Computed values

Co₇Ni (Fm3̄m, no. 225) / DFT-r2SCAN / DOS(EF): 0.77 per eV per atom
Ca₂Pd₄SnSb₃ (P4̄m2, no. 115) / DFT-r2SCAN / DOS(EF): 0.50 per eV per atom